Computed values

Al7Sn3 [C2/m] / DFT-r2SCAN (remark: doubtful) / density of states within about 0.2 eV of the Fermi level: 0.386 states/eV per atom
Pb2CdSnTe4 [P4mm, no. 99] / TPSS / density of states within about 0.2 eV of the Fermi level: 0.088 states/eV per atom
Sc2SiTe [R-3m, no. 166], (10-10) plane strained biaxially by +1% / DFT-HSE06 / density of states within about 0.2 eV of the Fermi level: 0.116 states/eV per atom / energy relative to the unstrained cell: 1.933 meV/atom / mean in-plane stress, positive in tension: 1.345 GPa
Ge2Sn [P4/nmm, no. 129] / DFT-PBEsol / density of states within about 0.2 eV of the Fermi level: 0.489 states/eV per atom / Drude plasma energy (mean over directions): 8.657 eV / Drude plasma energy (in the basal plane): 8.460 eV / Drude plasma energy (along c): 9.039 eV / resistivity times mean free path, ρλ (mean over directions): 7.790 10⁻¹⁶ Ω m² / resistivity times mean free path, ρλ (in the basal plane): 8.090 10⁻¹⁶ Ω m²
Y4CSeS2 [P2/m, no. 10] / DFT-PBEsol / density of states within about 0.2 eV of the Fermi level: 0.282 states/eV per atom / shear modulus (Hill average): 65.62 GPa / Young's modulus (Hill average): 161.5 GPa / Poisson's ratio (Hill average): 0.231 / longitudinal speed of sound in a polycrystal: 5.966 km/s / transverse speed of sound in a polycrystal: 3.529 km/s
CaIr3B [Pm-3m, no. 221] / DFT-r2SCAN / density of states within about 0.2 eV of the Fermi level: 0.362 states/eV per atom
Ti2AgCuGa2 [P-6m2, no. 187], pressurized to 12 GPa / DFT-PBEsol / density of states within about 0.2 eV of the Fermi level: 0.783 states/eV per atom
ZrSnS2Te2 [P3m1], +0.75% uniaxial strain along [11-20] / HISS / density of states within about 0.2 eV of the Fermi level: 0.145 states/eV per atom
Y2SiS [P4/mmm, no. 123], lattice parameters set to Y2SiSe values / PBEsol+SOC / density of states within about 0.2 eV of the Fermi level: 0.206 states/eV per atom / mean Fermi velocity: 5.374 10⁵ m/s
AgGa2Ge [P4/mmm, no. 123], lattice parameters set to MgGa2Ge values / DFT-PBEsol / density of states within about 0.2 eV of the Fermi level: 0.361 states/eV per atom / Drude plasma energy (mean over directions): 9.162 eV / Drude plasma energy (in the basal plane): 9.023 eV / Drude plasma energy (along c): 9.433 eV / resistivity times mean free path, ρλ (mean over directions): 8.060 10⁻¹⁶ Ω m² / resistivity times mean free path, ρλ (in the basal plane): 8.345 10⁻¹⁶ Ω m²
CaAlAg4 [F-43m, no. 216] / r2SCAN-L / density of states within about 0.2 eV of the Fermi level: 0.444 states/eV per atom
Ti2Cd [P63/mmc, no. 194] / OFR2 / density of states within about 0.2 eV of the Fermi level: 0.564 states/eV per atom / spin polarisation near the Fermi level: 22.72 % / largest spin moment on one atom: 0.994 μB
Ru3Cu2Al5 [P2/m] / DFT-r2SCAN (remark: doubtful) / density of states within about 0.2 eV of the Fermi level: 0.268 states/eV per atom
TiNi2Si [P63/mmc] / DFT-HSE06 / density of states within about 0.2 eV of the Fermi level: 0.495 states/eV per atom
PdPt5Ag2 [Immm] / HISS / density of states within about 0.2 eV of the Fermi level: 0.602 states/eV per atom
Pb2Si3C3 [Pm] / DFT (LDA) / density of states within about 0.2 eV of the Fermi level: 0.253 states/eV per atom
KInSe [Cmcm, no. 63], lattice parameters set to KAuSe values / DFT-r2SCAN / density of states within about 0.2 eV of the Fermi level: 0.340 states/eV per atom
L12 NbRh3 / WC / density of states within about 0.2 eV of the Fermi level: 0.566 states/eV per atom / mean Fermi velocity: 5.252 10⁵ m/s
niobium trialuminide (NbAl3) [Pm-3m, no. 221] / DFT-PBEsol / density of states within about 0.2 eV of the Fermi level: 0.548 states/eV per atom / mean Fermi velocity: 5.316 10⁵ m/s
Hf5Cr [P4/mmm, no. 123] / r2SCAN+rVV10 / density of states within about 0.2 eV of the Fermi level: 1.145 states/eV per atom / spin polarisation near the Fermi level: -21.04 % / largest spin moment on one atom: 2.567 μB
Lu3Zn2Ga [P4/mmm, no. 123] / HSEsol / density of states within about 0.2 eV of the Fermi level: 0.468 states/eV per atom
NbRh2Cu [P4/mmm, no. 123] / DFT (LDA) / density of states within about 0.2 eV of the Fermi level: 0.249 states/eV per atom / mean Fermi velocity: 5.013 10⁵ m/s
Au2SiSe3 [Imm2, no. 44] / DFT-PBEsol / density of states within about 0.2 eV of the Fermi level: 0.283 states/eV per atom
W5Ru3 [Pm, no. 6] / HSEsol / density of states within about 0.2 eV of the Fermi level: 0.538 states/eV per atom
Hf4PtAg [P4/mmm] / HISS / density of states within about 0.2 eV of the Fermi level: 0.421 states/eV per atom / shear modulus (Hill average): 66.10 GPa / Young's modulus (Hill average): 170.8 GPa / elastic constant C11: 238.6 GPa / elastic constant C12: 80.53 GPa / elastic constant C13: 108.8 GPa
BaLiSn [P63/mmc, no. 194] / DFT (LDA) / density of states within about 0.2 eV of the Fermi level: 1.277 states/eV per atom
ZrHfSe2Te2 [P2/m, no. 10] / revTPSS / density of states within about 0.2 eV of the Fermi level: 0.140 states/eV per atom
AgInSn [Amm2, no. 38] / DFT-HSE06 / density of states within about 0.2 eV of the Fermi level: 0.407 states/eV per atom / mean Fermi velocity: 9.919 10⁵ m/s
Sr2N2Cl [C2/c, no. 15], -3% (001) biaxial strain, out-of-plane dimension fixed / DFT-r2SCAN / density of states within about 0.2 eV of the Fermi level: 0.413 states/eV per atom / energy relative to the unstrained cell: 13.91 meV/atom / mean in-plane stress, positive in tension: -4.096 GPa
YPt3P [P4mm] / DFT-PBEsol / density of states within about 0.2 eV of the Fermi level: 0.453 states/eV per atom / shear modulus (Hill average): 75.02 GPa / Young's modulus (Hill average): 198.9 GPa / elastic constant C11: 261.9 GPa / elastic constant C12: 148.9 GPa / elastic constant C13: 141.6 GPa
Ti5WIn2 [I4/mmm] / DFT-r2SCAN / density of states within about 0.2 eV of the Fermi level: 1.063 states/eV per atom
Zr2VB4 [Immm], -1.2% biaxial strain in the (001) plane / DFT-PBEsol / density of states within about 0.2 eV of the Fermi level: 0.405 states/eV per atom / energy relative to the unstrained cell: 3.964 meV/atom / mean in-plane stress, positive in tension: -4.979 GPa